Calculated properties

With HSE06 ΔSCF on r²SCAN+rVV10 geometries, we obtain for an O atom (in a molecule with no bond to the surface; bonded to H and C; accepting an H bond from O, donating an H bond to O) of intact adsorbed hexafluoroacetylacetone (enol) on α-cristobalite SiO₂ (101) with silanol number αOH = 4.9 nm⁻² (single silanols) (adsorbed at a surface density of 0.61 × 10¹⁴ per cm²) (remark: not checked against measurements) a core-level O 1s binding-energy shift (relative to O bonded to H and C in gaseous Hhfac) of 0.09 eV.